Calculated properties

compound & symmetry & case & theory & remark & result \\
\hline
Sc$_{4}$RhIn & P4/mmm & - & HSE06 & - & ΔE$_{f}$ -0.60 eV atom⁻¹ \\
V$_{2}$WTa$_{2}$ & R$\bar{3}$m & - & SevenNet-l3i5 (machine-learned potential) & - & single-crystal elastic constant C44 44.80 GPa; ν$_{H}$ 0.409; longitudinal acoustic velocity (polycrystalline average) 4.554 km s⁻¹; polycrystalline transverse sound velocity 1.788 km s⁻¹; Debye temperature from elastic constants 240.5 K \\
AuBGeO$_{4}$ & I$\bar{4}$ & - & MACE-MPA-0+D3(BJ) (machine-learned potential) & - & shear modulus (VRH average) 39.29 GPa; isotropic Young's modulus in the Voigt–Reuss–Hill (VRH) scheme 107.9 GPa; single-crystal elastic constant C11 217.9 GPa; single-crystal elastic constant C12 106.2 GPa; single-crystal elastic constant C13 115.4 GPa; single-crystal elastic constant C33 171.1 GPa \\
Sc$_{2}$HfInC & P4/mmm & +0.5% uniaxial strain along [110] & vdW-DF-cx & - & theoretical electronic band gap 0.00 eV \\
tetragonal BaWO$_{4}$ & - & +3% biaxial strain in the (001) plane & r2SCAN & - & strain-induced change in total energy 9.468 meV per atom; ⟨σ$_{∥}$⟩ (tension positive) 2.846 GPa \\
ZrWMo & I4mm & - & MACE-MPA-0 (machine-learned potential) & - & shear modulus (VRH average) 72.86 GPa; isotropic Young's modulus in the Voigt–Reuss–Hill (VRH) scheme 195.8 GPa; single-crystal elastic constant C11 379.9 GPa; single-crystal elastic constant C12 126.7 GPa; single-crystal elastic constant C13 137.1 GPa; single-crystal elastic constant C33 317.6 GPa \\
BaLiCuSi & R3m & - & MS-B86bl & - & ΔE$_{f}$ -0.24 eV atom⁻¹ \\
In2O & P63mc & on the lattice of Sc2O & MACE-MPA-0 (machine-learned potential) & without LO-TO splitting & highest Γ-point phonon frequency 244 cm^-1 \\
LaFe$_{2}$P$_{2}$ & I4/mmm & at 6 GPa & vdW-DF2 & - & lowest optical phonon frequency at Γ (imaginary shown as negative) 106.2 cm^-1 \\
Ti$_{3}$RePt$_{2}$ & P4/mmm & - & PET-OMat-S (machine-learned potential) & - & average volume per atom 15.6 Å^3/atom \\
Ba$_{4}$AsSe$_{2}$Br & P2/m & - & PBEsol & - & K$_{0}$ 35 GPa \\
YHCl2 & P63/mmc & - & r²SCAN+D3(BJ) & - & average volume per atom 19.5 Å^3/atom \\
PtZr$_{2}$S$_{3}$Se$_{3}$ & P3m1 & - & HSE06 & - & theoretical electronic band gap 0.93 eV \\
AgMn$_{2}$InTe$_{4}$ & I$\bar{4}$2m & -1.5% biaxial strain in the (001) plane & HSE06 & - & theoretical electronic band gap 2.07 eV \\
Ca$_{2}$Na$_{2}$SeTeF$_{2}$ & P4mm & - & PBEsol & - & ΔE$_{f}$ -2.18 eV atom⁻¹ \\
HgScAu$_{2}$Si$_{2}$ & P$\bar{6}$m2 & - & LDA (VWN) & - & density of states within about 0.2 eV of the Fermi energy 0.316 states/eV per atom \\